Simulation summary

We ran GGA-PBE on the (001) monoclinic HfO2 surface (7.9 Å film) and found that its E_vac − E_CBM is 2.80 eV. In the lab, HfO2 (phase not stated) shows an electron affinity of 2.5 eV.

We ran PBE+D3(BJ) on the (10-10) surface of layered hexagonal AlN (P63/mmc) (8.6 Å film) and found that its E_vac − E_CBM is 3.02 eV. When AlN (P63mc) is measured, the electron affinity is 1.9 eV.

When the (11-20) surface of ScInAl2N4 (P3m1) (5.0 Å film) is calculated with GGA-PBE, the E_vac − E_CBM is 3.47 eV.

When the (010) InAl2AsBi2 surface (Cm) (8.9 Å film) is calculated with LAK, the E_vac − E_CBM is 3.57 eV.